Task: estimate the r2SCAN result for an O atom (bonded to 2 Ga and 1 Zn; 3.40 Å from the defect) at interstitial H (charge -1; as H on metal; nearest metals Ga at 1.5 Å, Zn at 2.2 Å, Ga at 2.7 Å, Ga at 3.0 Å and Ga at 3.3 Å) in amorphous Ga-Zn oxide (Ga:Zn = 5:1) (remark: such values missed their lab check; a learned potential made the glass; usually not the lowest form at this charge; includes a lasting rearrangement of the glass).
Answer: ¹⁷O C_Q 4.92 MHz and EFG asymmetry parameter η 0.52

Task: estimate the HSE06 on r²SCAN geometries result for an O atom (bonded to 1 In and 2 Ga; 3.53 Å from the defect) at interstitial H (charge +1; as a hydroxyl; nearest metals In at 2.6 Å, In at 2.6 Å, In at 2.7 Å, In at 2.7 Å and In at 2.8 Å) in amorphous In-Ga-Zn oxide (In:Ga:Zn = 5:1:3) (remark: such values missed their lab check; a learned potential made the glass).
Answer: ¹⁷O C_Q -4.49 MHz

Task: estimate the r2SCAN result for an O atom (bonded to 1 In and 2 Zn; 2.72 Å from the defect) at interstitial H (charge -1; as H on metal; nearest metals Zn at 1.6 Å, Zn at 1.7 Å, In at 3.3 Å, Zn at 3.5 Å and In at 3.6 Å) in amorphous oxide of In and Zn in the atomic ratio 1:1 (remark: such values missed their lab check; a learned potential made the glass; usually not the lowest form at this charge; the sign means little, as η is near 1).
Answer: ¹⁷O C_Q 5.03 MHz and EFG asymmetry parameter η 0.91

Task: estimate the LAK on r²SCAN geometries result for an O atom (bonded to 1 Ga and 3 Zn; 3.88 Å from the defect) at interstitial H (charge -1; as H on metal; nearest metals Zn at 1.6 Å, Zn at 1.9 Å, In at 2.0 Å, Zn at 2.2 Å and In at 3.4 Å) in amorphous indium gallium zinc oxide with an atomic ratio of In:Ga:Zn = 5:1:6 (remark: such values missed their lab check; a learned potential made the glass; usually not the lowest form at this charge).
Answer: ¹⁷O C_Q -3.68 MHz

Task: estimate the r2SCAN result for an O atom (bonded to 1 Ga and 2 Zn at 1.83 to 1.97 Å) in amorphous Ga-Zn oxide (Ga:Zn = 1:2) (defect-free, quenched sample 5) (remark: such values missed their lab check; a learned potential made the glass; the sign means little, as η is near 1).
Answer: ¹⁷O C_Q 4.20 MHz and EFG asymmetry parameter η 0.90

Q: What does r2SCAN give for an O atom (bonded to 3 In at 2.09 to 2.14 Å) in amorphous In2O3 (a-In2O3) (defect-free, quenched sample 7) (remark: such values missed their lab check; a learned potential made the glass)?
A: The ¹⁷O C_Q is 4.16 MHz and the EFG asymmetry parameter η is 0.84.

Task: estimate the HSE06 on r²SCAN geometries result for an O atom (bonded to 1 In and 2 Ga; 2.86 Å from the defect) at interstitial H (charge +1; as a hydroxyl; nearest metals Ga at 2.5 Å, In at 2.6 Å, In at 2.9 Å, Ga at 3.1 Å and Ga at 3.2 Å) in amorphous oxide of In and Ga in the atomic ratio 1:1 (remark: such values missed their lab check; a learned potential made the glass).
Answer: ¹⁷O C_Q 3.91 MHz

Q: What does HSE06 on r²SCAN geometries give for an O atom (of a hydroxyl; neighbours Zn at 1.96 Å (which has 4 O), Zn at 2.01 Å (4 O), Zn at 2.09 Å (4 O); H at 0.974 Å; 0.97 Å from the defect) at an O vacancy holding two H (charge +2; as one H on metal and a hydroxyl; the missing O was bonded to 2 Ga and 1 Zn; nearest metals Ga at 1.8 Å, Zn at 2.2 Å, Ga at 2.9 Å, Zn at 3.1 Å and Ga at 3.2 Å) in amorphous Ga-Zn oxide (Ga:Zn = 1:1) (remark: such values missed their lab check; a learned potential made the glass; the sign means little, as η is near 1)?
A: The ¹⁷O C_Q is -5.64 MHz and the EFG asymmetry parameter η is 0.95.